A freestanding sheet of monoclinic NbTi2Sn2S10 (C2/m) (1L nanosheet) was studied in MVS, where its vacuum work function equals 6.01 eV. Titanium replacing yttrium (TiY) (site 2 of 3) in monoclinic Y5Ge2O12 (C2/m) (1 of 10 replaced) was studied in PBEsol, where its mean density of states in a window of roughly ±0.4 eV centred on E_F equals 0.539 states/eV per atom, its near-E_F spin polarization equals -7.50 %, its cell spin magnetic moment equals 0.661 μB and its largest local magnetic moment (spin contribution) equals 0.059 μB. Within MS1, tetragonal CrBO4 (I-4) is found to have a mean atomic volume of 12.8 A^3/atom. Within MACE-MPA-0 (machine-learned potential), orthorhombic ZrCoGe (Pnma) is found to have a heat of formation of -0.72 eV per atom. Within MS0, the (11-20) surface plane of hexagonal Ca2AgAuAs2 (P-6m2) (8.8-Å-thick slab) (remark: doubtful: it includes the strain energy of another functional's geometry) is found to have a surface energy of 0.88 J/m2. monoclinic ordered BiSbAs0.5P1.5 (Cm) was studied in r2SCAN, where its density equals 6.651 g/cm^3, its average nearest-neighbor distance equals 2.654 Å, its lattice constant a equals 8.649 Å, its lattice constant b equals 8.089 Å, its length of lattice vector c equals 7.015 Å and its lattice angle β of the conventional cell equals 122.5 degrees. The (11-20) surface plane of rhombohedral LaTlSeTe (R3m) (8.9-Å-thick slab) was studied in HSE12s+SOC, where its computed minimum direct energy gap equals 2.235 eV. Within HSE06, the (001) surface of NaScGe2O6 (C2/c) (8.0 Å film) is found to have an ionization potential of 6.82 eV. Within PBEsol, the (010) surface plane of monoclinic CoCu7 (P21/m) (5.0-Å-thick slab) is found to have a magnetization M of 0.19 μB/atom. Within EAM (force field), Ni8Cu3 (C2/m) is found to have a K_0 of 165 GPa. Within HSE06, mercury replacing zinc (HgZn) (next to 6 Pd and 8 Zn) in rhombohedral Pd2Zn3 (R-3m) (1 of 21 replaced) is found to have an energy of substitution of 0.86 eV. A neutral vacant indium site (VIn) (next to 2 As and 2 P) in orthorhombic ordered In0.625Ga0.375P0.375As0.625 (Pmm2) (supercell size: 32 atoms) was studied in r2SCAN, where its mean outward relaxation of the nearest neighbours around the defect equals -0.270 Å and its max. displacement of host atoms equals 0.600 Å. Within r2SCAN, the (010) surface plane of monoclinic ordered In0.5Ga0.5P0.5Sb0.5 (Cm) (4.2-Å-thick slab) is found to have an average nearest-neighbor distance of 2.438 Å, a z_max − z_min of the slab's atomic positions of 3.451 Å and a closest atom–atom distance of 2.289 Å. Within SG4, TaW2Mo (P4mm) (remark: doubtful: it includes the strain energy of another functional's geometry) is found to have a heat of formation of -0.11 eV per atom. Within r2SCAN+SOC, the (101) surface of LaAu2Ag2 (I4/mmm) (11.5 Å film) is found to have a vacuum work function of 4.16 eV. Within LDA (VWN), a freestanding sheet of rhombohedral TiCl2 (titanium dichloride) (R3m) (3 layers thick) is found to have a computed energy band gap of 0.78 eV. Within r2SCAN+D3(BJ)-ATM, arsenic replacing selenium (AsSe) in triclinic BSeS (P-1) (1 of 12 replaced) (remark: doubtful: it includes the strain energy of another functional's geometry) is found to have an energy of substitution of 1.03 eV. hexagonal ZrNiAuAl (P-6m2) was studied in PBEsol, where its mean density of states in a window of roughly ±0.4 eV centred on E_F equals 0.469 states/eV per atom. Within HSE06+D3, a freestanding sheet of rhombohedral SnS2 (tin disulfide) (R-3m) (2 layers thick) is found to have an ionization potential of 7.38 eV. When SnS2 (P-3m1) is measured, the ionisation energy is 6.44 eV (single crystal, 300 K, slight surface contamination, possible band bending, XPS). Gallium replacing gold (GaAu) (site 3 of 3) in hexagonal Au5Ag (P-6m2) (5% Ga doping) was studied in r2SCAN, where its lattice constant a equals 2.893 Å, its length of lattice vector c equals 14.45 Å, its average nearest-neighbor distance at the 12-coordinate dopant site equals 2.902 Å and its per-atom volume change ΔV/V_0 equals -0.215 %. The (10-10) surface plane of hexagonal Hf3PtAl3Ge2 (P-62m) (5.9-Å-thick slab) was studied in HSE12s, where its computed energy band gap equals 0.00 eV. The (110) surface plane of cubic SrLaAgIn (F-43m) (8.2-Å-thick slab) was studied in vdW-DF (remark: doubtful), where its mean density of states in a window of roughly ±0.2 eV centred on E_F equals 0.802 states/eV per atom. The (11-20) surface plane of hexagonal Mo4InGeC2 (P-6m2) (7.8-Å-thick slab) was studied in r2SCAN, where its vacuum work function equals 4.22 eV. Within r2SCAN, the (101) surface plane of tetragonal V8Pt (I4/mmm) (8.6-Å-thick slab) is found to have a mean density of states in a window of roughly ±0.2 eV centred on E_F of 1.088 states/eV per atom. The (001) surface plane of orthorhombic Ni3Al (trinickel aluminide) (Pmmn) (4.3-Å-thick slab) was studied in PBEsol, where its surface energy equals 2.18 J/m2. Within r2SCAN+SOC, the (001) surface of SnGe2 (Cmcm) (6.9 Å film, hydrogen-capped) is found to have a mean density of states in a window of roughly ±0.2 eV centred on E_F of 0.033 states/eV per atom. A neutral Al-on-Rh antisite in Rh2CuAl (P4/mmm) (32-atom cell) was studied in r2SCAN+SOC, where its mean density of states in a window of roughly ±0.4 eV centred on E_F equals 0.662 states/eV per atom. Within SOGGA, boron replacing carbon (BC) (next to 6 Ti) in rhombohedral Ti3TaC2 (R-3m) (1 of 8 replaced) is found to have a mean density of states in a window of roughly ±0.4 eV centred on E_F of 0.661 states/eV per atom. Within r2SCAN+rVV10, gold replacing copper (AuCu) (site 2 of 3) in monoclinic Y6CoCu5 (C2/m) (1 of 10 replaced) is found to have an energy of substitution of -1.30 eV. Within HISS, the (100) surface plane of tetragonal Nb3Ru4Cu (I4/mmm) (6.6-Å-thick slab) is found to have a vacuum work function of 4.75 eV. Within r2SCAN+SOC, HfZrAuAg (P4mm) is found to have a mean density of states in a window of roughly ±0.4 eV centred on E_F of 0.497 states/eV per atom. Within r2SCAN, platinum replacing indium (PtIn) in CuAu-ordered copper indium sulfide (P-4m2) (1 of 8 replaced) (remark: doubtful: the moment doesn't fit the electron count, so bands are partly filled on this k-mesh) is found to have a cell spin magnetic moment of 1.889 μB and a largest local magnetic moment (spin contribution) of 0.644 μB.